First-principles data

## YWN3 [C2/c], interstitial yttrium (Y_i), at the chemical potential limit most favorable to the defect
r²SCAN with HSE06 band edges results
remark: further charges may be stable
ΔH_f (E_F = E_VBM + E_g/2): 0.82 eV

## PZT 50/50 [R3m], cobalt interstitial (Co_i)
HSE06 results
remark: further charges may be stable
zero-phonon line for hole capture in charge state +1: 2.47 eV
lattice reorganization energy λ (h⁺ capture, initial q = +1): 1.40 eV
avg. phonon energy (h⁺ capture at q = +1): 52 meV
classical barrier height E_b for nonradiative h⁺ capture at q = +1: 0.20 eV
emission peak energy for radiative hole capture in charge state +1: 1.07 eV
300 K emission peak width (FWHM) for capture of a VBM hole by the +1 charge state: 0.73 eV

## Be2SnSiP4 [I-4], (101) surface, ending in Be over P and Sn, from the bulk band edges
r2SCAN results
electron affinity: 4.12 eV

## BaY2Te4 [Pnma], barium monovacancy (V_Ba)
r²SCAN+rVV10 with HSE06 band edges results
remark: further charges may be stable
ε(−/2−) − E_v: 0.14 eV
E_c − ε(−/2−): 1.27 eV